Crystal  Space group  Case  Functional  Result
Sc5Ag4Al  P4/mmm  -  r2SCAN+D3(BJ)  energy of formation -0.33 eV/atom
YNiAl$_{4}$  P2$_{1}$/m  neutral vacancy on the Ni sublattice, supercell size: 24 atoms  v2-sregTM  density of states within about 0.4 eV of the Fermi level 0.340 states/eV per atom
MgTi$_{5}$  P$\bar{6}$m2  -  DFT (r2SCAN)  lattice constant a 2.955 Å; lattice constant c 14.29 Å; density 4.051 g/cm³; mean distance to the nearest neighbour 2.842 Å; shortest distance between two atoms 2.801 Å
ordered Ga$_{0.75}$Al$_{0.25}$As  R3m  neutral antisite Ga on the Al sublattice (site 2 of 2), 48-atom cell, chemical potentials of the pure elements  DFT-PBEsol  defect formation energy 0.24 eV